crystal  case  theory  remark  result
Al replacing Ga, with added F, close to the interface of the a-SiO2/a-InGaZnO4 heterostructure, model no. 2  6.4 Å into the amorphous InGaZnO4 from interface 1  HSE06  one site in one model; the passivant doesn't stay bonded at the defect; includes a wider rearrangement of the stack; its depth differs with its charge; this method missed its lab check  transition level above valence band of amorphous InGaZnO4 (+2/-1) 1.36 eV; transition level above valence band of amorphous InGaZnO4 (+1/-1) 1.35 eV
O vacancy with 2 N in place of 2 O beside it near the interface of amorphous Al2O3 on amorphous InGaZnO4  0.7 Å into the amorphous InGaZnO4 from interface 2  TASK  one site in one model; a metastable level in HSE06; the glass itself may hold the carrier; includes a wider rearrangement of the stack; an unsure charge correction; the same calculation in HSE06 missed its lab check  transition level above valence band of amorphous InGaZnO4 (+4/+3) 1.52 eV
an O vacancy near the interface of amorphous HfO2 on amorphous InGaZnO4  2.4 Å into the amorphous InGaZnO4 from interface 1, at a site bonded to 1 Ga + 2 In + 1 Zn  TASK  one site in one model; a metastable level in HSE06; the glass itself may hold the carrier; includes a wider rearrangement of the stack; the same calculation in HSE06 missed its lab check  transition level above valence band of amorphous InGaZnO4 (+1/0) 1.57 eV